DFT results

PBEsol+D3 gives Cs2BaCl4 in I4/mmm an electron effective mass m* of 0.43 m0.